{"compound": "Zr4Rh4SbAs3", "space_group": "P-43m", "method": "GLLB-SC", "electron effective mass m* [m0]": 0.32}
{"compound": "Tl5Sn3", "space_group": "P4/mmm", "method": "DFT (r2SCAN)", "electronic density of states near the Fermi level (within about 0.2 eV) [states/eV per atom]": 0.474}
{"compound": "Li2ReBr6", "space_group": "P-31m", "method": "PBEsol+SOC", "remark": "not the ground state", "largest atomic spin magnetic moment [μB]": 2.182, "maximum absolute site-resolved orbital moment m_orb [μB]": 0.023}
{"compound": "V3NbFe2", "space_group": "P4/mmm", "method": "DFT (r2SCAN)", "remark": "doubtful", "electronic density of states near the Fermi level (within about 0.2 eV) [states/eV per atom]": 0.767, "spin polarisation of the electronic states near the Fermi level [%]": 22.27, "largest atomic spin magnetic moment [μB]": 2.549}